Pb substituting for Sb (3-fold site) in Sb2S3 [C2/m] (1 in 12) was studied in r2SCAN+D3(BJ), where its substitutional energy equals 0.0 eV.
A Mg dopant on a Ca site in Ca3NbO4 [Pm-3m, No. 221] (on 1 of 12 sublattice sites) was studied in PET-OMat-S (machine-learned potential), where its substitutional energy equals 0.9 eV.